DFT results

At the r2SCAN level, NbTaY2O8 [#21] (remark: doubtful: it includes the strain energy of another functional's geometry) shows a formation energy referenced to the I-4m2 phases of YNbO4 and YTaO4 of 0.502 meV atom⁻¹.